Simulation summary

When an O atom (bonded to 2 Ga and 2 Zn; 3.04 Å from the defect) at interstitial H (charge +1; as a hydroxyl; nearest metals Zn at 2.5 Å, Zn at 2.6 Å, In at 2.7 Å, Zn at 2.9 Å and Zn at 3.0 Å) in amorphous phase of InGaZnO4 (3 K/ps quench) is calculated with DFT-r2SCAN (remark: such values missed their lab check; a learned potential made the glass), the ¹⁷O quadrupolar coupling constant C_Q is 3.06 MHz and the asymmetry parameter of the nuclear quadrupole interaction is 0.32.